Calculations on Cu2NI (P-4m2) with DFT (PBE) yield a formation energy of 0.5 eV/atom.
With rev-vdW-DF2, we obtain for κ-Fe3AlC a lowest optical phonon at the zone centre (negative if imaginary) of 162.6 cm⁻¹.
Calculations on BeZnSeTe (Pmm2) (+1.2% biaxial strain in the (100) plane) with DFT-LDA yield a volume of 22 Å³/atom.
Calculations on RuIr2Co3 (P3m1) with MACE-MPA-0 (machine-learned potential) (remark: without LO-TO splitting) yield a highest zone-center phonon of 251 cm-1.
With MACE-MPA-0 (machine-learned potential), we obtain for TiInO3 (R3c) (remark: without LO-TO splitting) a highest zone-center phonon of 579 cm-1.
With rigid-ion Morse (force field), we obtain for SnGe2O6 (C222) a volume of 19 Å³/atom.
With DFT (PBEsol), we obtain for Hf2ZrSiO8 (C222) (remark: doubtful) a hole mass (harmonic mean over directions) of 3.027 m_e.
Calculations on TaRuAgCo (Pmmm) with PET-OMat-S (machine-learned potential) yield a volume of 15 Å³/atom.